[HISS] Si dangling bond with three N back-bonds plus an added F atom near the interface between Si₃N₄ and the polar faces of Al₀.₂₅Ga₀.₇₅N, Al₀.₂₅Ga₀.₇₅N(0001̄)/a-Si₃N₄, N face, interface 2, distance 1.0 Å into a-Si₃N₄ (remark: one site in one model; shallow levels aren't counted; a lower structure may be missing; the carrier is trapped on other atoms nearby): stable charge state q at E_F = E_V (Al₀.₂₅Ga₀.₇₅N) = 2 e, q(E_F = E_CBM), Al₀.₂₅Ga₀.₇₅N = 0.00 e
[HSE06] interstitial H near the interface of Al2O3 on Al0.25Ga0.75N(0001), 2.4 Å into the Al0.25Ga0.75N from interface 2, the N face, (000-1), of Al0.25Ga0.75N against Al2O3, bonded to 1 N at charge +1, bonded to 2 Al + 1 Ga at charge -1 (remark: one site in one model; shallow levels aren't counted): stable charge state q at E_F = E_V (Al₀.₂₅Ga₀.₇₅N) = 1 e, q(E_F = E_CBM), Al₀.₂₅Ga₀.₇₅N = -1 e
[r²SCAN] Ga dangling bond with three N back-bonds plus an added O atom near the interface between SiO₂ and the polar faces of Al₀.₂₅Ga₀.₇₅N, in Al₀.₂₅Ga₀.₇₅N, 0.6 Å from the metal-polar Al₀.₂₅Ga₀.₇₅N(0001)/SiO₂ interface (no. 1) (remark: one site in one model; shallow levels aren't counted; a lower structure may be missing; the passivant also bonds to other atoms; the passivant doesn't stay bonded at the defect; the defect moves or rebonds away from this site): stable charge state q at E_F = E_V (Al₀.₂₅Ga₀.₇₅N) = 1 e, q(E_F = E_CBM), Al₀.₂₅Ga₀.₇₅N = -1 e